Calculated properties

HSE06 hybrid DFT run on Ru2Si (C2/m, monoclinic) finished: D(E) averaged from about 0.4 eV below to about 0.4 eV above EF = 0.451 states/eV per atom